Simulation summary

| Crystal | Symmetry | Functional | Result |
|---|---|---|---|
| ZnCdAl$_2$Br$_8$ | P1 | r2SCAN+D3(BJ) | formation energy -1.3 eV per atom |
| Y$_2$RhNi | P4/mmm | r²SCAN | elastic constant C33 159.1 GPa; elastic constant C44 36.40 GPa; Poisson's ratio (Hill average) 0.337; longitudinal speed of sound in a polycrystal 4.569 km/s; transverse speed of sound in a polycrystal 2.268 km/s; elastic Debye temperature 281.2 K |
| MgSc$_2$SiO$_6$ | R3 | r²SCAN | formation energy -3.4 eV per atom |
| HfNb2S6 | P-31m | LDA | volume 18 Å³ per atom |